First-principles data

When a (110)-oriented surface of FeRh2Al3 [P4/mmm] (4.1 Å slab) is calculated with PBEsol+SOC, the total magnetic moment per atom is 0.38 μB per atom. We ran r2SCAN+SOC on a (010)-oriented surface of Li2UTe3 [C2/m] (6.4 Å slab) (remark: doubtful: the cells may be in different spin or electronic states, so their differences needn't come from the stated change) and found that its total magnetic moment per atom is 0.32 μB per atom.